crystal  symmetry  case  method  remark  hole effective mass (harmonic mean over directions) [m0]
Al6P2Sb3As  Cm  -  r2SCAN meta-GGA  doubtful  0.334
ordered K0.5Na0.5Ta0.5Nb0.5O3  Pmmm, orthorhombic  -  DFT (PBEsol)  doubtful  1.803
ordered K0.5Rb1.5HgO2  Amm2, orthorhombic  -  PBE+U  doubtful  2.619
InAlO3  Cm, monoclinic  -  DFT (PBE)  -  3.017
Li3N  P6/mmm, hexagonal  -  DFT (PBEsol)  -  1.348
NaLiCu2TiSe4  P-42m  -  DFT (PBEsol)  doubtful  0.640
ordered GaIn0.5Al0.5O3  Cm, monoclinic  -  DFT (PBEsol)  doubtful  3.823
Zr2SnPtS8  C2/m  sheet, 1 layer  DFT-LDA  doubtful  0.359